First-principles data

Q: What does PBEsol give for the (010) ordered Ge0.5Si0.5O2 surface (space group P2_1/c, No. 14) (film thickness 4.3 Å)?
A: The conduction band minimum below the vacuum level is 5.5 eV.

Task: estimate the HSE03 result for Bi3Y4Sb (space group Pm-3m, No. 221).
Answer: calculated HOMO-LUMO gap 0.000 eV

Task: estimate the vdW-DF-C09 result for the point defect F(i)[0] in PtSeTe (space group P3m1, No. 156) (27-atom simulation cell).
Answer: electronic DOS in a window of about ±0.4 eV centered on the Fermi energy 0.294 states/eV per atom

Task: estimate the r2SCAN result for MnHgO3 (space group Pm-3m, No. 221) (remark: doubtful).
Answer: electronic DOS in a window of about ±0.4 eV centered on the Fermi energy 0.160 states/eV per atom and spin polarization near the Fermi level 19.34 %

Q: What does PBEsol give for Na3BSeS2 (space group C2/c)?
A: The ΔE_f is -0.9 eV/atom.

Q: What does r2SCAN give for a (11-20) film of Bi (about 14 Å thick, with Sn for the outermost Bi)?
A: The work function Φ is 4.2 eV.

Task: estimate the PBE result for the (001) surface plane of VO2(R) (film thickness 5.7 Å).
Answer: electronic DOS in a window of about ±0.2 eV centered on the Fermi energy 0.492 states/eV per atom, spin polarization near the Fermi level 99.09 % and maximum local spin moment 0.854 μ_B

Task: estimate the PBEsol result for the (001) MoW2Si6 surface (space group C222, No. 21) (film thickness 6.6 Å).
Answer: surface energy 2.3 J/m2

Q: What does PET-MAD-S 1.6+D3(BJ) (machine-learned potential) give for the (010) surface of In2Al2PAs3 (space group Cm) (8.2 Å film)?
A: The surface energy is 0.8 J/m2.

Q: What does PBE+D3(BJ) give for the point defect H(i)[0] in Sb2Te3 (space group R-3m, No. 166) (35-atom host supercell, Sb-rich regime)?
A: The formation energy is 1.1 eV.

Task: estimate the rigid-ion Morse (force field) result for SnZn2GeO6 (space group R3, No. 146).
Answer: arithmetic mean of the Voigt and Reuss shear moduli 72.12 GPa, aggregate Young's modulus Y (VRH) 188.9 GPa, ω_max(Γ) of the simulation cell 808.7 cm-1, mixing enthalpy with respect to R-3 ZnSnO3 and R-3 ZnGeO3 9.396 meV per atom, ν_VRH 0.310 and isotropic aggregate V_P 6.274 km/s

Q: What does rev-vdW-DF2 give for Hf2CN (space group R-3m)?
A: The electronic DOS in a window of about ±0.4 eV centered on the Fermi energy is 0.213 states/eV per atom.

Q: What does HSE06 give for HfSi5C6 (space group Pm, No. 6)?
A: The calculated largest eigenvalue gap in the neighborhood of the Fermi level is 2.025 eV and the calculated HOMO-LUMO gap is 2.025 eV.

Task: estimate the LDA result for Ni2AuInBi (space group P3m1).
Answer: electronic DOS in a window of about ±0.2 eV centered on the Fermi energy 0.382 states/eV per atom

Q: What does HSE06@PBE give for a two-dimensional (2D) nanosheet of rhombohedral MoS2 (1 ML)?
A: The calculated band gap is 2.2 eV.

Task: estimate the PBEsol result for Hf8N5 (space group P-4m2, No. 115).
Answer: electronic DOS in a window of about ±0.4 eV centered on the Fermi energy 0.444 states/eV per atom

Task: estimate the r2SCAN result for the point defect As(Te) in RuTiTe (space group F-43m, No. 216) (1-in-8 replacement).
Answer: lattice parameter a 6.079 Å, average nearest-neighbor distance at the 4-coordinate dopant site 2.594 Å and change in cell volume per atom -1.283 %

Q: What does r2SCAN give for the (100) Ru2Si surface (space group Pnma, No. 62) (film thickness 5.2 Å)?
A: The electronic DOS in a window of about ±0.2 eV centered on the Fermi energy is 0.943 states/eV per atom.

Q: What does rSCAN give for the point defect Pb(Al) in AlInMgO4 (space group R3m, No. 160) (1-in-4 replacement) (remark: doubtful: it includes the strain energy of another functional's geometry)?
A: The ΔE_sub is 7.4 eV.

Q: What does PBEsol give for a two-dimensional (2D) nanosheet of BiSb5Se6Te3 (remark: doubtful: it includes the strain energy of another functional's geometry)?
A: The ΔE_f is -0.2 eV/atom.

Task: estimate the PET-OMat-S (machine-learned potential) result for the (11-20) surface of Nb2CN (space group P3m1) (9.8 Å film).
Answer: surface energy 1.4 J/m2

Task: estimate the revPBE result for the (001) surface plane of gray tin (Sn) (8.3-Å-thick slab passivated with hydrogen).
Answer: IP 4.9 eV

Q: What does PBEsol give for Zn2SrAsSb (space group P3m1, No. 156)?
A: The lattice parameter a is 4.337 Å, the c is 7.416 Å, the mass per unit volume is 5.706 g/cc, the mean nearest-neighbour distance is 2.705 Å and the mean nearest-neighbour (NN) distance of arsenic for a coordination number of 4 is 2.591 Å.

Task: estimate the PBEsol result for the point defect Cd(S)[0] in ZnCdSSe (space group P3m1, No. 156) (36-atom simulation cell) (remark: doubtful).
Answer: net spin magnetic moment per cell 0.249 μ_B and maximum local spin moment 0.015 μ_B